vdW-DF-C09 run on monoclinic silver carbonate, (100) biaxial strain, ε∥ = +4.5%, ε⊥ = 0 finished: calculated lowest direct band-gap energy E_dir = 1.160 eV
DFT-LDA run on HfZrO4 (I41/a) finished: calculated lowest direct band-gap energy E_dir = 4.184 eV